| formula | case | functional | remark | result |
|---|---|---|---|---|
| amorphous HfO2 with 6.7 OH per 100 Å² of surface | reaction SnCl4 → SnCl3* + Cl*, slab cell with a surface area of 1.19 nm² | r²SCAN+rVV10 | one patch of a glass that a learned potential made | d_TS(Sn–O) of the bond formed in the reaction 2.02 angstrom; d_TS(Cl–Hf) of the bond formed in the reaction 2.76 angstrom; d_TS(Sn–Cl) of the bond cleaved in the reaction 3.56 angstrom; lower bound on ν_imag of the transition state 63 cm^-1 |
| fluorinated β-Ga2O3(010), with 11.6 F per nm² | ligand transfer F* + Al(CH3)3 → CH3* + AlF(CH3)2, which hands CH3 to a top Ga atom (originally bonded to 3 F and 2 O; already with 2 CH3 in place of as many F; already 2.8 Å from its original site), 1.37 nm² cell | RPBE//r²SCAN+rVV10 | not checked against measurements; the surface is metastable, as it has a lower form | reactant adsorption energy before reaction (negative means binding) -0.08 eV |
| NH* + O* → OH* + N* on the silicon-terminated (111) surface of CoSi2 | - | r²SCAN+rVV10//rev-vdW-DF2 | the same calculation in rev-vdW-DF2 missed its lab check | activation energy relative to the separately adsorbed reactants 0.72 eV |
| ligand redistribution Rh(CH2CHCH2)(CO)2(g) + Si2H6(g) → RhH(CO)2(g) + CH2CHCH2SiH2SiH3(g) | - | ωB97M-V//ωB97X-D3(BJ) | not checked against measurements | ΔH_rxn at 298 K 110.7 kJ mol⁻¹; reaction free energy ΔG at 100 °C and 1 bar 93.6 kJ mol⁻¹; reaction free energy ΔG at 200 °C and 1 bar 89.3 kJ mol⁻¹; reaction free energy ΔG at 300 °C and 1 bar 85.0 kJ mol⁻¹; reaction free energy ΔG at 400 °C and 1 bar 80.8 kJ mol⁻¹ |
| bare Ru(0001) | tricarbonyl(trimethylenemethane)ruthenium adsorbed on a full inhibitor layer of butylamine (bound by BuNH2 → C4H10N* + ½ H2; 2.5 per nm²), less one molecule per cell,, 1.57 nm² cell | transition-state theory on rev-vdW-DF2//r²SCAN+rVV10 | not checked against measurements; with estimated vibrations | Arrhenius activation energy of molecular desorption at 250 °C 3.41 eV; log10 k_des (k_des in s⁻¹) for desorption of the intact molecule at 150 °C -22.5; log10 k_des (k_des in s⁻¹) for desorption of the intact molecule at 250 °C -14.7; log10 k_des (k_des in s⁻¹) for desorption of the intact molecule at 350 °C -9.4 |
| gaseous WCl5(OEt)⁺ | doublet, cation of: pentachloro(ethoxo)tungsten | ωB97X-D3(BJ) | the ion is at best metastable | ∠(Cl–W–O)_max 168 degrees |
| low-density a-InGaZnO4 (ρ = 5.53 g/cm³) | O atom (bonded to 1 In and 3 Zn; 3.02 Å from the defect) at interstitial H (charge -1; as H on metal; nearest metals Ga at 1.6 Å, In at 2.5 Å, In at 2.5 Å, Zn at 2.6 Å and Ga at 2.6 Å) | LAK on r²SCAN geometries | such values missed their lab check; a learned potential made the glass; usually not the lowest form at this charge | ¹⁷O quadrupole coupling constant (C_Q) 2.44 MHz |
| atomic I adsorbed on hydroxylated α-Al2O3(0001), with 15.3 bridging OH per nm² | adsorbate density 0.73 nm^-2 | r²SCAN+rVV10 | - | net Bader charge of the adsorbate -0.17 e; vacuum-level change caused by the adsorbate 0.52 eV; absolute value of the Hirshfeld magnetic moment on the adsorbate 0.71 μ_B |